Simulation summary

With DFT (PBEsol), we obtain for Ba2SeH2 (I4/mmm) a C44 of 15.21 GPa, a VRH Poisson's ratio of 0.288, a longitudinal wave speed c_L in a polycrystal of 3.532 km s⁻¹, a transverse elastic wave velocity in the polycrystal of 1.926 km s⁻¹ and a Debye temperature (elastic) of 223.8 K.